With harmonic transition-state theory on optB88-vdW//rev-vdW-DF2, we obtain for the reaction NH2NH* → NH2N* + H* on Rh(211) (remark: the same calculation in rev-vdW-DF2 missed its lab check on barriers) a log10 of the forward rate constant in s⁻¹ (200 °C) of 4.3, a log10 of the forward rate constant in s⁻¹ (300 °C) of 6.2, a log10 of the forward rate constant in s⁻¹ (400 °C) of 7.6 and a log10 of the backward rate constant in s⁻¹ (300 °C, per site at unit coverages) of 3.5.
Calculations on the reaction CH* + O* → OH* + C* on Mo(111) with harmonic transition-state theory on rev-vdW-DF2 (remark: this method missed its lab check on barriers) yield a log10 of the forward rate constant in s⁻¹ (200 °C, per site at unit coverages) of 4.6, a log10 of the forward rate constant in s⁻¹ (300 °C, per site at unit coverages) of 6.1, a log10 of the forward rate constant in s⁻¹ (400 °C, per site at unit coverages) of 7.1 and a log10 of the backward rate constant in s⁻¹ (300 °C, per site at unit coverages) of 11.7.
Calculations on the elementary step MoO(NH)(OH)Cl<sub>2</sub>* → Mo(NH)(OH)Cl<sub>2</sub>* + O* on β-Mo<sub>2</sub>N(001) (Mo/N termination) with harmonic transition-state theory on r2SCAN+rVV10//rev-vdW-DF2 (remark: the same calculation in rev-vdW-DF2 missed its lab check on barriers) yield a log10 of the forward rate constant in s⁻¹ (200 °C) of -2.3, a log10 of the forward rate constant in s⁻¹ (300 °C) of 0.4 and a log10 of the forward rate constant in s⁻¹ (400 °C) of 2.3.
With harmonic transition-state theory on optB88-vdW//rev-vdW-DF2, we obtain for the reaction AlH2F* → AlH2* + F* on Al/Co-terminated CoAl(110) (remark: the same calculation in rev-vdW-DF2 missed its lab check on barriers) a log10 of the forward rate constant in s⁻¹ (200 °C) of -1.4, a log10 of the forward rate constant in s⁻¹ (300 °C) of 0.9, a log10 of the forward rate constant in s⁻¹ (400 °C) of 2.6, a log10 of the backward rate constant in s⁻¹ (300 °C, per site at unit coverages) of 12.4 and a log10 of the reaction probability per collision from the gas (300 °C) of 0.0.
With harmonic transition-state theory on RPBE//rev-vdW-DF2, we obtain for *SiH<sub>2</sub>N(C(CH<sub>3</sub>)(NCH<sub>3</sub>))(CH<sub>3</sub>) → *Me-amd + *SiH<sub>2</sub> on CoSi(100) (Co/Si-term.) (Me-amd: N,N'-dimethylacetamidinate) a log10 of the forward rate constant in s⁻¹ (200 °C) of 11.1, a log10 of the forward rate constant in s⁻¹ (300 °C) of 11.4, a log10 of the forward rate constant in s⁻¹ (400 °C) of 11.6 and a log10 of the backward rate constant in s⁻¹ (300 °C, per site at unit coverages) of 7.9.
With harmonic transition-state theory on RPBE//rev-vdW-DF2, we obtain for SiN* dissociation to N* + Si* over Si-terminated NbSi<sub>2</sub>(10-12) a log10 of the forward rate constant in s⁻¹ (200 °C) of 1.8, a log10 of the forward rate constant in s⁻¹ (300 °C) of 3.7 and a log10 of the forward rate constant in s⁻¹ (400 °C) of 5.0.
Calculations on SiCH3* → CH3* + Si* on Ir(111) with harmonic transition-state theory on r2SCAN+rVV10//rev-vdW-DF2 (remark: the same calculation in rev-vdW-DF2 missed its lab check on barriers) yield a log10 of the forward rate constant in s⁻¹ (200 °C) of -3.8, a log10 of the forward rate constant in s⁻¹ (300 °C) of -0.9, a log10 of the forward rate constant in s⁻¹ (400 °C) of 1.1 and a log10 of the backward rate constant in s⁻¹ (300 °C, per site at unit coverages) of 6.0.
Calculations on the bond scission of adsorbed CH<sub>2</sub>C(O)O that gives CH<sub>2</sub>CO* and O* on copper (111) with harmonic transition-state theory on rev-vdW-DF2 (remark: this method missed its lab check on barriers) yield a log10 of the forward rate constant in s⁻¹ (200 °C) of 4.0, a log10 of the forward rate constant in s⁻¹ (300 °C) of 5.8, a log10 of the forward rate constant in s⁻¹ (400 °C) of 7.0 and a log10 of the backward rate constant in s⁻¹ (300 °C, per site at unit coverages) of 12.9.